Computed values

Crystal  Space group  Case  Functional  Remark  Result  experimental value
ordered AlP0.875As0.125  No. 146  -  DFT-PBEsol  -  hole mass (harmonic mean over directions) 0.296 m_e  -
GaAl2N3  No. 156  -0.75% biaxial strain parallel to (10-10)  GLLB-SC  doubtful  hole mass (harmonic mean over directions) 0.640 m_e  -
α-LiH2N  No. 82  -  DFT-PBEsol  -  hole mass (harmonic mean over directions) 3.889 m_e  -
AlGaO3  No. 148  (0001) biaxial strain, ε_∥ = +3%, ε_⊥ = 0  DFT (LDA)  -  hole mass (harmonic mean over directions) 1.570 m_e  -
HgB2TiO6  No. 148  -  DFT-PBEsol  -  hole mass (harmonic mean over directions) 0.956 m_e  -
beta-NbPO5  No. 62  +2% strain along [100], no Poisson relaxation  DFT-PBEsol  doubtful  hole mass (harmonic mean over directions) 1.984 m_e  -
InGa3Se2S2  No. 156  -  DFT (LDA)  -  hole mass (harmonic mean over directions) 0.230 m_e  -
Sn2PtS6  No. 164  -  LDA (VWN)  -  hole mass (harmonic mean over directions) 1.766 m_e  -
ordered Mg3P1.5As0.5  No. 166  -  DFT-PBE  -  hole mass (harmonic mean over directions) 0.518 m_e  -
ordered Li3P0.5As0.5  No. 187  +1.5% biaxial strain parallel to (10-10)  optB86b-vdW  -  hole mass (harmonic mean over directions) 0.502 m_e; energy relative to the unstrained cell 1.685 meV/atom; mean in-plane stress, positive in tension 1.367 GPa  -
AlGa3O6  Cm  -  rSCAN  -  hole mass (harmonic mean over directions) 3.174 m_e  -
YScAl2O6  No. 164  (10-10) biaxial strain, ε_∥ = +1%, ε_⊥ = 0  DFT-PBE  -  hole mass (harmonic mean over directions) 1.219 m_e; energy relative to the unstrained cell 2.602 meV/atom; mean in-plane stress, positive in tension 4.015 GPa  -
B6N5As  No. 155  -  GFN1-xTB (tight binding)  -  hole mass (harmonic mean over directions) 0.637 m_e; shear modulus (Hill average) 79.70 GPa; Young's modulus (Hill average) 199.9 GPa; elastic constant C11 773.3 GPa; elastic constant C12 259.1 GPa  -
ScInN2  P4/mmm  -  MS2  doubtful  hole mass (harmonic mean over directions) 0.584 m_e  -
ordered Sc0.25Al0.75N  No. 156  at 16 GPa  DFT-PBEsol  -  hole mass (harmonic mean over directions) 1.203 m_e  -
brannerite-type ThTi2O6  -  +1% strain applied along the [001] axis  DFT-PBEsol  -  hole mass (harmonic mean over directions) 1.296 m_e; energy relative to the unstrained cell 0.913 meV/atom; uniaxial stress, positive in tension 2.268 GPa  -
ordered Sn0.5Ge0.5Se  -  2D slab, both in-plane lattice constants changed by +1.2%  rev-vdW-DF2  -  hole mass (harmonic mean over directions) 0.310 m_e; energy relative to the unstrained cell 1.867 meV/atom; mean in-plane stress, positive in tension 1.094 N/m  -
Sr2BN2Br  No. 166  -1% biaxial strain parallel to (0001)  revPBE+D3(BJ)  doubtful  hole mass (harmonic mean over directions) 3.284 m_e  -
HfSiC2  P63mc  -  rVV10  -  hole mass (harmonic mean over directions) 0.431 m_e  -
PbCdSSe  No. 160  -  LAK  -  hole mass (harmonic mean over directions) 0.591 m_e  -
InSe  -  2D slab, both in-plane lattice constants changed by +0.75%  MS2  -  hole mass (harmonic mean over directions) 4.126 m_e  -
WMoSSe3  P3m1  +3% shear strain between [1-100] and [11-20]  DFT-PBE  -  hole mass (harmonic mean over directions) 0.915 m_e  -
rock-salt CsCl  No. 225  -  DFT-PBEsol  doubtful  hole mass (harmonic mean over directions) 1.800 m_e  -
GeF2  No. 19  -4.5% biaxial strain parallel to (100)  GLLB-SC  -  hole mass (harmonic mean over directions) 1.698 m_e  -
W3S5Se  -  2D slab  DFT-PBEsol  -  hole mass (harmonic mean over directions) 0.421 m_e  -
K4BePAs  No. 160  shear strain of +1.12% between the [1-100] and [0001] directions  GLLB-SC  doubtful  hole mass (harmonic mean over directions) 3.582 m_e  -
Ga2NCl  -  sheet  GLLB-SC  -  hole mass (harmonic mean over directions) 0.525 m_e  -
YScAl2N4  No. 10  -  DFT-r2SCAN  -  hole mass (harmonic mean over directions) 0.482 m_e  -
B3 ZnO  -  shear strain of +5.4% between the [001] and [110] directions  PBE+D4+U  -  hole mass (harmonic mean over directions) 0.555 m_e; energy relative to the unstrained cell 7.807 meV/atom; shear stress 4.016 GPa  unstrained ZnO (P63mc): hole mass = 0.59 m_e (overall value)
ZnInAlO4  No. 74  -  DFT-r2SCAN  -  hole mass (harmonic mean over directions) 1.363 m_e  -
cubic MoF6  -  -  DFT-r2SCAN  doubtful  hole mass (harmonic mean over directions) 7.688 m_e  -
ordered Sc0.25In0.75N  No. 6  -  DFT (LDA)  -  hole mass (harmonic mean over directions) 0.314 m_e  -